Computed values

Zn diffusion via vacancies in zirconium(IV) carbide (space group Fm3̄m) (replacing zirconium, with a zirconium-site vacancy as its partner) was studied in PBEsol on r2SCAN geometries (remark: not checked against measurements), where its vacancy–solute binding energy, positive for attraction equals 3.67 eV. Within r²SCAN, a Zn atom (neighbours O at 1.92, 1.97, 2.00 and 2.21 Å; nearest metal Zn at 2.91 Å; 2.33 Å from the defect) at interstitial H (charge +1; as a hydroxyl; nearest metals Zn at 2.3 Å, Zn at 2.4 Å, Ga at 2.8 Å, Zn at 3.1 Å and Ga at 3.2 Å) in amorphous indium gallium zinc oxide with an atomic ratio of In:Ga:Zn = 1:1:2 (remark: such values missed their lab check; a learned potential made the glass) is found to have a C_Q (e²qQ/h) of ⁶⁷Zn of 27.9 MHz and an EFG asymmetry parameter η of 0.49. Within RPBE//rev-vdW-DF2, the reaction Rh(EtCp)(chd)* → Rh(EtCp)* + chd* on Rh(100) (chd: 1,3-cyclohexadiene) (remark: the path may rise further; only an estimate, as no saddle converged; the reactant is unbound in this method, so this means little) is found to have an Ea from the adsorbed reactant of 0.30 eV. Within RPBE ΔSCF on r2SCAN+rVV10 geometries, a surface W atom (bonded to 10 W, and to F and B of the adsorbate; 0.1 Å above the adsorbate-free surface's top heavy atom; one of 3 alike) beside intact adsorbed BF3 on bare W(110) (coverage 0.88 per nm²) (remark: its lab check passed, but had no case like this) is found to have a BE(W 4f7/2) relative to the Fermi edge with single-line experimental calibration of 31.39 eV and a W 4f7/2 core-level shift with respect to the substrate line of 0.00 eV.